First-principles data

formula & space group & system & theory & remark & result & experiment \\
\hline
Hf$_5$PtZn$_4$ & P4/mmm & - & HSE06 hybrid DFT & doubtful: it includes the strain energy of another functional's geometry & formation energy -0.35 eV/atom & - \\
Y$_5$InAl$_4$ (110) surface & P4/mmm & 5.1 Å slab & PET-OMAD-S (machine-learned potential) & - & surface energy 1.07 J/m2 & - \\
ilmenite-type LiNbO$_3$ & - & - & r2SCAN0 & - & computed widest gap near the Fermi level 6.739 eV; computed gap between filled and empty levels 6.739 eV & LiNbO3 (R3c): optical gap 3.72 eV (single crystal, nominally pure, congruent composition (Li-deficient), optical transmission edge) \\
Ni$_3$PdPt$_4$Bi$_8$ & P$\bar{3}$m1 & - & r2SCAN meta-GGA & - & volume 21.6 Å³/atom & - \\
BiInO$_3$ & Pnma & - & B1WC & - & computed widest gap near the Fermi level 3.617 eV; computed gap between filled and empty levels 3.617 eV & - \\
NbV$_6$Mo$_2$ & - & (001) thin film, around 9 Å in thickness, indices relative to the ordered structure's axes, outermost V exchanged for Cr & DFT (PBEsol) & - & density of states within about 0.2 eV of the Fermi level 1.202 states/eV per atom & - \\
SrCoAsO$_6$ (11$\bar{2}$0) surface & P312 & 9.7 Å slab & PBEsol+U & - & largest spin moment on one atom 1.338 μB & - \\
Mn$_2$VS$_4$ (001) surface & C2/m & 15.6 Å slab & PBEsol+DMFT & - & computed band gap 0.00 eV & - \\
CaMgYZn & F-43m & (110) surface, 7.8 Å film & DFT-LDA & - & density of states within about 0.2 eV of the Fermi level 1.214 states/eV per atom & - \\
RuAl6Si2 & P31m & neutral Si vacancy, 27-atom cell & PBEsol+DMFT & - & largest lasting moment of a d shell in the paramagnet 0.055 μB; largest instantaneous moment of a d shell 1.345 μB & - \\
LiVF$_4$ & Cmmm & - & WC & - & formation energy -3.01 eV/atom & - \\
TiSnSSe$_3$ & P3m1 & neutral antisite Se on the S sublattice (next to 3 Ti), 36-site supercell, all Δμ = 0 relative to the elemental phases & MACE-MPA-0+D3(BJ) (machine-learned potential) & - & formation energy 0.31 eV & - \\